Computed values

Within MACE-MPA-0 (machine-learned potential), rhombohedral Mg3Zn2O5 (R-3m) is found to have a lowest zone-center optical phonon frequency (negative if imaginary) of 88.50 1/cm. Within GGA-PBEsol, cubic Ni3Zn (Pm-3m) (cell parameters taken from Ni3Al) is found to have a lowest zone-center optical phonon frequency (negative if imaginary) of 188.2 1/cm. beta-arsenic telluride (R-3m) was studied in BEEF-vdW, where its lowest zone-center optical phonon frequency (negative if imaginary) equals -37.01 1/cm. tetragonal In2GaPAs2 (I-4m2) was studied in r²SCAN, where its lowest zone-center optical phonon frequency (negative if imaginary) equals 61.22 1/cm, its κ_l,avg (300 K) equals 24.43 W/m·K, its 300 K lattice thermal conductivity (LTC) transverse to the c axis equals 26.36 W/m·K, its c-axis component of the lattice thermal conductivity tensor at 300 K equals 20.57 W/m·K and its isotopically pure lattice thermal conductivity κ_pure at 300 K, averaged over x, y and z equals 24.56 W/m·K. orthorhombic Zn3HgS4 (Cmmm) was studied in GGA-PBEsol, where its lowest zone-center optical phonon frequency (negative if imaginary) equals -96.91 1/cm. Within r²SCAN, rhombohedral InGa5ScSb7 (R3m) is found to have a lowest zone-center optical phonon frequency (negative if imaginary) of 16.34 1/cm. Within r²SCAN, CuAl (P6/mmm) is found to have a lowest zone-center optical phonon frequency (negative if imaginary) of 79.89 1/cm. tetragonal CaMg2Al2 (I4/mmm) was studied in GGA-PBEsol, where its lowest zone-center optical phonon frequency (negative if imaginary) equals 129.7 1/cm. Within LDA, cubic NbMnFeSn (F-43m) is found to have a lowest zone-center optical phonon frequency (negative if imaginary) of 181.6 1/cm. Within GGA-PBEsol, Ti2ZnAl (I4/mmm) is found to have a lowest zone-center optical phonon frequency (negative if imaginary) of 187.8 1/cm, a phonon-limited basal-plane resistivity at 300 K of 17.82 μΩ·cm, a phonon-limited electrical resistivity ρ_c at 300 K of 43.56 μΩ·cm, a λ_ep of 0.390 and an electronic mean free path at T = 300 K of 4.852 nm. triclinic Nb2O2IBr3 (P1) (uniaxial [010] strain of +1%) was studied in HSE06+D3(BJ), where its lowest zone-center optical phonon frequency (negative if imaginary) equals 65.74 1/cm. Within MACE-MPA-0 (machine-learned potential), tetragonal AuGaS2 (I-42d) is found to have a lowest zone-center optical phonon frequency (negative if imaginary) of -28.40 1/cm.